Calculated properties

Compound & Space group & System & Method & Remark & Result \\
\hline
CsRbMg2Sb2 & P4mm & neutral Mg vacancy, 24-atom cell & DFT (r2SCAN) & - & mean radial shift ⟨Δr⟩ of the defect's first neighbours (negative if inward) 0.044 Å; largest host-atom relaxation distance 0.153 Å \\
YRu$_{2}$Ga$_{2}$B & #123 & - & DFT (r2SCAN) & - & average DOS within approximately ±0.4 eV of the Fermi level 0.337 states/eV per atom \\
MnFePtNi3 & P4mm & (110) surface, 7.4 Å film & DFT (r2SCAN) & doubtful: it includes the strain energy of another functional's geometry & γ$_{surf}$ 2.03 J/m² \\
TaPd$_{3}$ & #194 & (10$\bar{1}$0) surface, 14.2 Å thick film & r2SCAN+SOC & - & γ$_{surf}$ 1.82 J/m² \\
Co$_{4}$Ni$_{3}$Cu$_{3}$ & #156 & - & DFT (r2SCAN) & doubtful: it includes the strain energy of another functional's geometry & formation energy from the elements 0.05 eV/atom \\
MgPt$_{2}$Ga & #139 & neutral magnesium vacancy, 32-atom simulation cell & hybrid DFT (HSE06) & - & average DOS within approximately ±0.4 eV of the Fermi level 0.180 states/eV per atom \\
Rb3PoH & R-3m & neutral H vacancy, 35-atom cell, from the pure elements & DFT (PBEsol) & - & defect formation energy 1.05 eV \\
Y$_{4}$SbAsSe$_{2}$ & #10 & tungsten replacing antimony, 1 in every 4 substituted & HSE12s & - & average DOS within approximately ±0.4 eV of the Fermi level 0.339 states/eV per atom \\